Calculated properties

polar orthorhombic HfO<sub>2</sub> (Pca2<sub>1</sub>), point defect V<sub>Hf</sub>, charge -1, spin 1/2, about C1 symmetry, nucleus: O with 1 O at 1.32 Å and 2 Hf at 2.26 to 2.39 Å, 1.32 Å from the atom with the most spin by PBEsol on HSE06 geometries (remark: the state is in doubt; the electron may be partly the host's own) -> isotropic ¹⁷O hyperfine coupling a -23.2 MHz, axial ¹⁷O hyperfine coupling b (A∥ = a + 2b) -55.9 MHz, quadrupole coupling eQVzz/h of ¹⁷O -13.4 MHz, net spin on the atom (in its Voronoi cell) 0.328 electrons
quartz (SiO<sub>2</sub>) (P3<sub>2</sub>21), point defect Zr<sub>Si</sub>, charge -1, spin 1/2, about C2 symmetry, nucleus: O with 2 Si at 1.60 to 1.63 Å, 3.56 Å from the atom with the most spin, mean of 2 alike by DD-PBE0 on HSE06 geometries (remark: a lower, rearranged state exists) -> isotropic ¹⁷O hyperfine coupling a -12.7 MHz, axial ¹⁷O hyperfine coupling b (A∥ = a + 2b) -0.81 MHz, quadrupole coupling eQVzz/h of ¹⁷O -5.58 MHz, net spin on the atom (in its Voronoi cell) 0.023 electrons